Computed values

magnesium tin nitride (#14) by HSE06 -> volume 14.5 Å³ per atom
Sc6Mg2Zn (I4/mmm) by LDA -> bulk modulus 59 GPa
mercuric sulfate (#63) by an independent-particle absorption spectrum (r2SCAN, shifted to G0W0's gap) -> computed height of the onset of absorption above the band gap 1.39 eV, birefringence at 589 nm 0.049, refractive index at 589 nm 1.73 [expt.: HgSO4 (Pmn21): refractive index = 1.81 (at 589 nm, middle principal value)]
ZrMo2O8 (C2/m), wavelength: 213, thickness: 1000, diameter: 30, bias: 2, gap: HSE06, bands: semilocal by a photodiode's simulation (drift-diffusion, with HSE06's gap and AMSET on r2SCAN's bands) -> photodiode bandwidth 3.23 GHz, quantum efficiency at 213 nm 100 %, bandwidth-efficiency product 3.23 GHz, saturation current density 587.8 A/cm²
BeZnSn2As4 (#82) by Kwant, on bands from HSE06 with spin-orbit coupling -> peak forward tunnelling current 3.7 log₁₀ of A/cm², tunnelling resistance at zero bias -5.2 log₁₀ of Ω cm², tunnelling current at a reverse bias of 0.3 V 5.3 log₁₀ of A/cm²
Mg3InO4 (#221) by r²SCAN -> least plasma energy over polarisations 3.69 eV, ratio of the second-greatest to the greatest of the three principal plasma energies 1, share of sunlight that a flat surface absorbs 57 %, transmittance of daylight through a film 10 nm thick 87 %, plasmonic quality −ε1/ε2 at 633 nm 0.54, reflectance at 633 nm 36 %
Zr6Al2N (#225) by Meep, on r2SCAN -> wire-grid extinction ratio at 365 nm 28.2 dB, wire-grid transmittance at 365 nm 66 %
scandium aluminate (#160) by r²SCAN -> energy of formation -3.53 eV per atom
Sr2CaHgHf2ZrTiO12 (P1) by r²SCAN -> bulk modulus 156 GPa
Ti2VO4 (Fdd2) by r2SCAN+U -> shear modulus 86 GPa, Young's modulus 221 GPa
zinc telluride (#216) by Boltzmann equation in r2SCAN+rVV10 -> share of the lattice thermal conductivity that is tunnelling between modes at 300 K by the Boltzmann equation in r2SCAN 1.00 %, ratio of the best direction's lattice thermal conductivity to the worst's at 300 K by the Boltzmann equation in r2SCAN 1.00, lattice thermal conductivity in its worst direction at 300 K by the Boltzmann equation in r2SCAN 20.38 W/(m K), mean width of the phonons, as a share of their frequency, at 300 K by the Boltzmann equation in r2SCAN 1.10 %, mean lattice thermal conductivity in r2SCAN with dispersion forces at 300 K 20.4 W/(m K) [expt.: thermal conductivity = 0.18 W/(cm K) (cubic, 300 K)]
HfFeSb (#216) by r²SCAN -> volume 19.1 Å³ per atom
barium diselenide (#140) by HSE06 -> computed band gap 1.69 eV
Li2Ni3TiO8 (#19) by r2SCAN+U -> free path beyond which half of the heat is carried at 300 K by the Boltzmann equation in r2SCAN+U 107.6 nm, share of the heat-carrying phonons' scattering that is by four-phonon collisions at 300 K by the Boltzmann equation in r2SCAN+U 3.0 %
CuPd3O4 (Pmna) by r2SCAN+U -> shear modulus 41 GPa, Young's modulus 113 GPa
lithium orthothiophosphate (#33) by r²SCAN -> net moment 0.00 μB per atom
Li2Ba2GeSbS2 (#115) by r2SCAN, for the best-conducting or the mean polarisation (remark: above a zero of ε1 at 2.92 eV that is too damped to count) -> energy of the lowest plasmon for the best-conducting or the mean polarisation 11.71 eV
antimony(V) selenide (#9) by r2SCAN+rVV10 -> energy of formation -0.11 eV per atom
Li4TeO5 (#87) by r²SCAN -> shear modulus 57 GPa, Young's modulus 134 GPa
KInSn3Ge2 (#36), temperature: 300, mass of: K, mass: 85.5 by Boltzmann equation in PET-MAD, on a structure that the potential relaxed and DFT didn't, with K's mass set to 85.5 -> mean lattice thermal conductivity at 300 K by the Boltzmann equation in a learned potential, with one element's mass changed 2.49 W/(m K), lattice thermal conductivity in its best direction at 300 K by the Boltzmann equation in a learned potential, with one element's mass changed 3.07 W/(m K), lattice thermal conductivity in its worst direction at 300 K by the Boltzmann equation in a learned potential, with one element's mass changed 1.71 W/(m K), ratio of the best direction's lattice thermal conductivity to the worst's at 300 K by the Boltzmann equation in a learned potential, with one element's mass changed 1.80, mean lattice thermal conductivity with one isotope of each element at 300 K by the Boltzmann equation in a learned potential, with one element's mass changed 2.54 W/(m K), mean width of the phonons, as a share of their frequency, at 300 K by the Boltzmann equation in a learned potential, with one element's mass changed 1.19 %
Ti2H3Se (#164) by r²SCAN -> energy of formation -0.72 eV per atom
NaTi3W2Fe2Co3As6 (P3m1), (01-13) surface, no spin by r²SCAN (remark: may be polar) -> surface energy 1.83 J/m²
Co2MoTe6 (#162) by r²SCAN -> volume 22.9 Å³ per atom
Sm2Gd2Cu2TiO10 (#14) by r2SCAN+U -> density 7.52 g/cm³, energy above competing phases 20 meV/atom
LaPt2O4 (#131) by r²SCAN -> contrast of the reflectance between polarisations at 633 nm 12 points, mean ε2 of the transitions between bands from 800 to 2500 nm 6.1, mean absorption of a small sphere in water from 700 to 1350 nm 29.0 μm² per μm³, mean absorption of a small sphere in water from 400 to 700 nm 7.6 μm² per μm³
CaY2S3 (#164) by r2SCAN, from the optical spectrum -> plasma energy of the free electrons 3.51 eV
Be4Si11H21 (#2) by r2SCAN with independent particles and HSE06's gap, at 589 nm -> birefringence at 589 nm, if that lies below the direct gap 0.507, refractive index at 589 nm, if that lies below the direct gap 2.14
LiAgBi2O4 (#45), (121) facet by r2SCAN+rVV10 -> surface energy 0.77 J/m²
NbW3 (#223) by r2SCAN, from the Fermi surface -> mean plasma frequency 4.17 eV
Ca6CBi2 (#225), temperature: 300 by Boltzmann equation in r2SCAN -> mean lattice thermal conductivity at 300 K by the Boltzmann equation in r2SCAN 2.19 W/(m K), lattice thermal conductivity in its worst direction at 300 K by the Boltzmann equation in r2SCAN 2.19 W/(m K), ratio of the best direction's lattice thermal conductivity to the worst's at 300 K by the Boltzmann equation in r2SCAN 1.00, mean width of the phonons, as a share of their frequency, at 300 K by the Boltzmann equation in r2SCAN 2.56 %, share of the lattice thermal conductivity that is tunnelling between modes at 300 K by the Boltzmann equation in r2SCAN 7.86 %
Ni6SbO8 (#225) by r²SCAN -> net moment 0.00 μB per atom
RuIn3 (#136) by r²SCAN -> density 8.22 g/cm³, energy above competing phases -241 meV/atom, cohesive energy 3.62 eV/atom